DFT results

Crystal & Symmetry & System & Functional & Remark & Result \\
\hline
triclinic Be2AlGaSi2As6 & P1, #1 & - & MACE-MPA-0 (machine-learned potential) & - & formation energy -0.26 eV per atom \\
tetragonal AsH4Br & P4/nmm, #129 & - & DD-RSH-CAM & - & calculated lowest direct band-gap energy E_dir 6.033 eV \\
rhombohedral CsBrF6 & R-3m, #166 & - & r2SCAN & - & G_VRH 5.92 GPa; E_Hill 15.56 GPa; single-crystal elastic constant C11 23.95 GPa; single-crystal elastic constant C12 8.64 GPa; single-crystal elastic constant C13 9.67 GPa \\
hexagonal LaZnAl & P63mc, #186 & strained +2.25% in shear between [11-20] and [1-100] & r2SCAN & - & energy relative to the unstrained structure 1.663 meV atom⁻¹; shear component of the stress tensor 0.973 GPa \\
tetragonal HfRuIn5 & P4/mmm, #123 & - & HSE06 & - & lowest zone-center optical phonon frequency (negative if imaginary) 79.80 cm^-1 \\
CaReSb2 & P4/nmm & on the lattice of CaMnSb2 & LAK & - & electronic density of states near the Fermi level (within about 0.2 eV) 0.571 states/eV per atom \\
cubic TaB & Fm-3m, #225 & - & r2SCAN & - & single-crystal elastic constant C44 132.5 GPa; VRH Poisson's ratio 0.236; polycrystalline longitudinal sound velocity 6.080 km/s; speed of sound (shear waves, polycrystal) 3.575 km/s; θD from the mean sound velocity 514.7 K \\
Nb3HfO8 & Pmmm & +2% uniaxial strain along [100] & r2SCAN & - & lattice parameter along the a axis 3.081 Å; lattice parameter b 6.822 Å; lattice constant c 6.889 Å; ρ_calc 6.711 g/cm³; average nearest-neighbor distance ⟨dNN⟩ 2.033 Å; minimum distance from Hf to its nearest neighbors 2.062 Å \\
monoclinic La4As2SSe2 & C2/m, #12 & under uniaxial strain of +2% in the [010] direction & TASK & doubtful: so small a gap may close between the k-points & calculated Eg 0.07 eV \\
cubic Ti6PtIn & Pm-3, #200 & - & HSE06 & - & lowest zone-center optical phonon frequency (negative if imaginary) 110.7 cm^-1 \\
monoclinic Zr4PSe5 & C2/m, #12 & - & PET-OMat-S (machine-learned potential) & - & G_VRH 37.75 GPa; E_Hill 93.61 GPa; VRH Poisson's ratio 0.240; polycrystalline longitudinal sound velocity 4.425 km/s; speed of sound (shear waves, polycrystal) 2.589 km/s; θD from the mean sound velocity 299.2 K \\
orthorhombic Fe2NiSn3 & Cmmm, #65 & - & vdW-DF-cx & - & magnetic moment 0.49 μ_B/atom \\
monoclinic Pd3Fe7 & C2/m, #12 & treated as non-magnetic & r2SCAN & - & V/N 11.5 Å^3/atom \\
monoclinic Cr2TaZrC4 & P2/m, #10 & - & PBEsol & not the ground state & polycrystalline longitudinal sound velocity 7.414 km/s; speed of sound (shear waves, polycrystal) 4.336 km/s; θD from the mean sound velocity 663.0 K \\
Co2Ag2Cu3 & Cm & - & HSE06 & - & calculated Eg 0.00 eV \\
Ga2BN3 & Imm2 & at 10 GPa & GAM & - & conduction-band effective mass 0.29 m_0 \\